DFT results

RhGeTe$_3$ (space group R$\bar{3}$, No. 148), Br dopant on a Te site
functional: r²SCAN+rVV10 with HSE06 band edges
full width at half maximum of the emission band at 300 K for electron capture at charge 0: 0.21 eV

TiGeO$_4$ (space group Cmmm, No. 65), antisite Ti on the Ge sublattice
functional: r²SCAN with HSE06 band edges
number of singly occupied orbitals in the +1 charge state: 1
number of singly occupied orbitals in the 0 charge state: 0.00